Task: estimate the optB88-vdW//r²SCAN+rVV10 result for the reaction O-H* + HfCp(NMe2)3 → O-Hf(C5H5)(NMe2)2* + HNMe2 (HfCp(NMe2)3 = (cyclopentadienyl)tris(dimethylamido)hafnium) at a full inhibitor layer of butyl(dimethylamino)dimethylsilane (bound by SiMe2(nBu)(NMe2) + H* → SiC6H15* + C2H7N; 2.5 per nm²), less one molecule per cell, on amorphous HfO2 with 6.7 OH per nm² (1.19 nm² cell) (remark: not checked against measurements; one patch of a glass that a learned potential made).
Answer: transition-state energy referenced to the reactants at infinite separation -0.17 eV, energy barrier with respect to the adsorbed state 1.06 eV, transition-state energy difference between the inhibited and uninhibited surfaces (inhibited − uninhibited, each at its best site) 1.56 eV, energy change of reaction from isolated reactants to adsorbed products -0.97 eV and reaction energy including product desorption, relative to the separated reactants -1.04 eV